Simulation summary

* Nb3As in P42/n, (210) surface: r²SCAN+rVV10 (remark: perhaps lowered by a distortion) surface energy per unit area 2.37 J/m2
* CaCuIn2 in Cmcm, (041) surface: r2SCAN surface energy per unit area 0.81 J/m2
* (0001) Ba$_3$CoN$_3$ surface in No. 176: r2SCAN surface energy per unit area 0.50 J/m2
* (100) YbSi$_3$ surface in No. 139: r2SCAN surface energy per unit area 0.91 J/m2
* (100) RuIn$_3$Al$_8$Sb$_{12}$ surface in No. 1: r²SCAN+rVV10 surface energy per unit area 0.78 J/m2
* (001) Zr$_4$NiZn surface in No. 97, spin polarisation off: r2SCAN surface energy per unit area 1.71 J/m2
* CrV(P2O7)2 in P1, (010) surface: r²SCAN+U+rVV10 (remark: may be polar) surface energy per unit area 0.91 J/m2
* (100) Sc$_2$Mn$_3$Ir surface in No. 12: r2SCAN surface energy per unit area 1.88 J/m2
* (101) orthorhombic europium(II) orthosilicate surface: r2SCAN surface energy per unit area 0.74 J/m2
* K2HgO2 in I4/mmm, (001) surface: r2SCAN surface energy per unit area 0.28 J/m2
* (111) Fe$_3$In surface in No. 221: r2SCAN surface energy per unit area 1.43 J/m2
* (110) Zn$_2$Si$_2$Sb$_3$P surface in No. 5: r2SCAN (remark: may be polar) surface energy per unit area 0.74 J/m2
* (210) ZrPtGa surface in No. 62: r2SCAN surface energy per unit area 1.59 J/m2
* Ca4GeSiO8 in F-43m, (111) surface: r2SCAN surface energy per unit area 1.21 J/m2
* CaNbO3 in Pnma, (120) surface: r2SCAN surface energy per unit area 1.46 J/m2
* (101) ErAgTe$_2$ surface in No. 113: r2SCAN surface energy per unit area 0.49 J/m2
* (01$\bar{1}$4) Zr$_9$O$_2$N$_4$ surface in No. 165: r2SCAN surface energy per unit area 2.12 J/m2
* Y4Te2Se in R-3m, (10-11) surface: r2SCAN surface energy per unit area 0.79 J/m2
* PbSnO2 in Pmmn, (001) surface: r²SCAN+rVV10 surface energy per unit area 0.21 J/m2
* Y(SeH)2Br in P21/m, (101) surface: r2SCAN surface energy per unit area 0.09 J/m2
* (211) HfRuBi surface in No. 216: r2SCAN surface energy per unit area 1.24 J/m2
* Y4Ti3GeO14 in R-3m, (21-31) surface: r2SCAN (remark: may be polar) surface energy per unit area 1.34 J/m2
* (11$\bar{2}$3) Zr$_3$N$_2$ surface in No. 167: r2SCAN surface energy per unit area 1.95 J/m2
* (11$\bar{2}$0) Ag$_{24}$SeS$_7$F$_8$ surface in No. 146: r2SCAN surface energy per unit area 0.37 J/m2
* (041) PdIn$_3$ surface in No. 63: r2SCAN surface energy per unit area 0.63 J/m2
* (112) Ba$_2$MgAl$_7$ surface in No. 115: r²SCAN+rVV10 surface energy per unit area 0.94 J/m2
* (210) Sc$_5$Te$_4$ surface in No. 87: r2SCAN surface energy per unit area 0.45 J/m2
* Fe6Ga in R-3m, (11-23) surface: r2SCAN surface energy per unit area 2.39 J/m2
* (100) CuAl$_5$S$_8$ thiospinel surface: r2SCAN (remark: may be polar) surface energy per unit area 0.52 J/m2
* (130) KZnInSe$_3$ surface in No. 63: r2SCAN surface energy per unit area 0.25 J/m2
* (30$\bar{3}$2) YPdIn surface in No. 189: r2SCAN surface energy per unit area 1.19 J/m2
* C15 YFe2 in Fd-3m, (100) surface: r²SCAN+rVV10 surface energy per unit area 1.72 J/m2